DFT results

ωB97M-V//ωB97X-D3(BJ) gives gaseous Y(NCO)3 (name: tris(isocyanato)yttrium) a change in the cation's energy on relaxing from the neutral's geometry of -0.62 eV and a change in the anion's energy on relaxing from the neutral's geometry of -0.19 eV.
ωB97M-V//ωB97X-D3(BJ) gives gaseous NbPhF4 (name: tetrafluoro(phenyl)niobium) a change in the cation's energy on relaxing from the neutral's geometry of -0.36 eV and a change in the anion's energy on relaxing from the neutral's geometry of -0.53 eV.
ωB97M-V//ωB97X-D3(BJ) gives gaseous Zr(OMe)4(SMe2) (name: (dimethyl sulfide)tetramethoxozirconium) a change in the cation's energy on relaxing from the neutral's geometry of -1.01 eV.
ωB97M-V//ωB97X-D3(BJ) predicts that gaseous S(OEt)2 (name: diethoxosulfur) has a change in the cation's energy on relaxing from the neutral's geometry of -0.63 eV.